## PtAu₂CrO₆ in P2₁/c, monoclinic
r²SCAN+U results
crystallographic density Dx: 9.57 g/cc
energy above the lowest-energy combination of other phases: 29 meV atom⁻¹
electronic DOS g(EF): 0.26 per eV per atom

## Pt₃GeSe₅ in Pnma, orthorhombic
r²SCAN+rVV10 results
crystallographic density Dx: 9.71 g/cc
energy above the lowest-energy combination of other phases: 32 meV atom⁻¹
cohesive energy: 4.46 eV atom⁻¹
electronic DOS g(EF): 0.12 per eV per atom

## NiBe₃O in P-4m2, tetragonal
r2SCAN results
crystallographic density Dx: 4.12 g/cc
cohesive energy: 4.88 eV atom⁻¹
electronic DOS g(EF): 0.246 per eV per atom

## BaMnNbO₅ in P-1, triclinic
r²SCAN+U results
crystallographic density Dx: 5.61 g/cc

## Na₂In₃Bi₃ in P3m1, trigonal
PBEsol results
crystallographic density Dx: 6.59 g/cc
energy above the lowest-energy combination of other phases: 49 meV atom⁻¹
electronic DOS g(EF): 0.13 per eV per atom

## Li₂BiIO₅ in P3, trigonal
r2SCAN results
crystallographic density Dx: 5.53 g/cc
energy above the lowest-energy combination of other phases: 178 meV atom⁻¹
cohesive energy: 3.48 eV atom⁻¹

## Mn₃FeAl₁₁ in P1, triclinic
r2SCAN results
crystallographic density Dx: 4.08 g/cc
energy above the lowest-energy combination of other phases: 8 meV atom⁻¹
cohesive energy: 3.82 eV atom⁻¹
electronic DOS g(EF): 0.22 per eV per atom

## ZnBe₂Se₃ in Cc, monoclinic
r²SCAN+rVV10 results
crystallographic density Dx: 4.74 g/cc
energy above the lowest-energy combination of other phases: 12 meV atom⁻¹
cohesive energy: 3.82 eV atom⁻¹

## Pt₂GaSe₅F in Pnma, orthorhombic
r²SCAN+rVV10 results
crystallographic density Dx: 7.85 g/cc
energy above the lowest-energy combination of other phases: 48 meV atom⁻¹
cohesive energy: 4.11 eV atom⁻¹

## Ta₂Se₅ in C2/m, monoclinic
r²SCAN+rVV10 results
crystallographic density Dx: 8.30 g/cc
energy above the lowest-energy combination of other phases: 28 meV atom⁻¹
cohesive energy: 5.12 eV atom⁻¹

## Cr₂ThO₄ in I4₁/a, tetragonal
r²SCAN+U results
crystallographic density Dx: 7.61 g/cc
energy above the lowest-energy combination of other phases: 110 meV atom⁻¹

## GeSbSe in P-3m1, trigonal
r²SCAN+rVV10 results
crystallographic density Dx: 5.46 g/cc
energy above the lowest-energy combination of other phases: 63 meV atom⁻¹
cohesive energy: 3.28 eV atom⁻¹
electronic DOS g(EF): 0.03 per eV per atom

## Fe₂Co₂B in P4/nmm, tetragonal
r2SCAN results
crystallographic density Dx: 8.06 g/cc
energy above the lowest-energy combination of other phases: 229 meV atom⁻¹
cohesive energy: 5.01 eV atom⁻¹
electronic DOS g(EF): 0.44 per eV per atom

## Cu₃InAlBi₃ in P-1, triclinic, treated as non-magnetic
r²SCAN+rVV10 results
crystallographic density Dx: 8.99 g/cc
cohesive energy: 3.38 eV atom⁻¹
electronic DOS g(EF): 0.278 per eV per atom

## BaU₂O₆ in P4/mmm, tetragonal
r²SCAN+U results
crystallographic density Dx: 7.42 g/cc
energy above the lowest-energy combination of other phases: 9 meV atom⁻¹

## Lu₂B₄O₉ in P-1, triclinic
r2SCAN results
crystallographic density Dx: 6.66 g/cc
energy above the lowest-energy combination of other phases: 26 meV atom⁻¹
cohesive energy: 6.95 eV atom⁻¹

## Rb₂K₂TiSiF₁₂ in R-3m, rhombohedral
r2SCAN results
crystallographic density Dx: 3.18 g/cc
energy above the lowest-energy combination of other phases: 17 meV atom⁻¹
cohesive energy: 4.74 eV atom⁻¹

## NbSn₂Bi in Fmmm, orthorhombic
r²SCAN+rVV10 results
crystallographic density Dx: 8.46 g/cc
energy above the lowest-energy combination of other phases: 183 meV atom⁻¹
cohesive energy: 4.00 eV atom⁻¹
electronic DOS g(EF): 0.55 per eV per atom

## LaV₂Cu₂ in R-3m, rhombohedral
r2SCAN results
crystallographic density Dx: 6.80 g/cc
energy above the lowest-energy combination of other phases: 33 meV atom⁻¹
cohesive energy: 4.30 eV atom⁻¹
electronic DOS g(EF): 0.69 per eV per atom

## MgSe in I-43d
r2SCAN results
crystallographic density Dx: 3.38 g/cc
energy above the lowest-energy combination of other phases: 132 meV atom⁻¹
cohesive energy: 3.46 eV atom⁻¹
measured: MgSe (cubic): density = 4.2 g/cm³; MgSe (phase not stated): cohesive energy = 662 kJ/mol (heats of formation)

## KZn₂O₂F in Cmc2₁, orthorhombic
r2SCAN results
crystallographic density Dx: 4.08 g/cc
cohesive energy: 3.64 eV atom⁻¹

## Co₂HfSnO₆ in R3, rhombohedral
r²SCAN+U+rVV10 results
crystallographic density Dx: 7.44 g/cc
energy above the lowest-energy combination of other phases: 79 meV atom⁻¹

## CuBSeS in I2₁2₁2₁, orthorhombic
r2SCAN results
crystallographic density Dx: 5.00 g/cc
energy above the lowest-energy combination of other phases: 37 meV atom⁻¹
cohesive energy: 4.20 eV atom⁻¹

## magnesium oxide in Fm-3m, cubic, treated as non-magnetic
r²SCAN+U+rVV10 results
crystallographic density Dx: 3.62 g/cc
measured: MgO (magnesia, Fm-3m): density = 3.58 g/cm³

## AgPtSe2 in Fd-3m
r²SCAN+rVV10 results
crystallographic density Dx: 9.88 g/cc
energy above the lowest-energy combination of other phases: 142 meV atom⁻¹
cohesive energy: 3.86 eV atom⁻¹
electronic DOS g(EF): 0.43 per eV per atom

## Nb₅Ru₄B in I4/mmm, tetragonal, treated as non-magnetic
r2SCAN results
crystallographic density Dx: 9.54 g/cc
cohesive energy: 6.67 eV atom⁻¹
electronic DOS g(EF): 0.655 per eV per atom

## NiSnSb₂S₆ in P-31m, trigonal
r²SCAN+rVV10 results
crystallographic density Dx: 4.62 g/cc
energy above the lowest-energy combination of other phases: 139 meV atom⁻¹
cohesive energy: 3.52 eV atom⁻¹
electronic DOS g(EF): 0.02 per eV per atom

## BaZnSnSe₄ in Ama2, orthorhombic
r2SCAN results
crystallographic density Dx: 4.94 g/cc
energy above the lowest-energy combination of other phases: -18 meV atom⁻¹
cohesive energy: 3.57 eV atom⁻¹
measured: BaZnSnSe4 (orthorhombic): density = 5.081 g/cm³ (calculated from X-ray cell)

## FeGeS₂ in Pmn2₁, orthorhombic
r²SCAN+rVV10 results
crystallographic density Dx: 3.92 g/cc
energy above the lowest-energy combination of other phases: 68 meV atom⁻¹
cohesive energy: 4.15 eV atom⁻¹

## BiScSnO5 in Pnma
r²SCAN+rVV10 results
crystallographic density Dx: 6.97 g/cc
energy above the lowest-energy combination of other phases: 145 meV atom⁻¹
cohesive energy: 5.31 eV atom⁻¹

## Sr₇LaSc₂V₆O₂₄ in C2/m, monoclinic
r2SCAN results
crystallographic density Dx: 5.37 g/cc
energy above the lowest-energy combination of other phases: 32 meV atom⁻¹
cohesive energy: 6.20 eV atom⁻¹
electronic DOS g(EF): 0.12 per eV per atom

## Be3Te8SeO16F12 in Pm
vdW-DF-cx results
crystallographic density Dx: 4.66 g/cc
energy above the lowest-energy combination of other phases: 25 meV atom⁻¹